Computed values

| Crystal | Functional | Remark | Result |
|---|---|---|---|
| Zr₃GeO₈ (001) on Cs₂SnCl₆ (100) | r²SCAN+rVV10 | - | work of separation (WoS) 0.25 J/m²; minimum interfacial distance 3.06 angstrom; interface dipole 1.48 eV |
| Cu (111)/AlF₃ (11−20) stack | r²SCAN+rVV10 | this method failed a lab check: a work of adhesion's change between two substrates | interfacial cleavage energy 0.30 J/m²; W_ad (capped at 2γ_metal) 0.30 J/m²; wetting angle 147 deg |
| Fm-3m ThN(111) on Pnma TiSi(001) | r²SCAN+rVV10 | - | work of separation (WoS) 3.10 J/m²; minimum interfacial distance 2.86 angstrom; contact potential difference Φ(ThN) − Φ(TiSi) -0.25 eV |
| CuGaSe₂ (110) on LaGaO₃ (100) | r²SCAN+rVV10 | - | work of separation (WoS) 1.22 J/m²; minimum interfacial distance 1.89 angstrom; interface dipole 1.29 eV |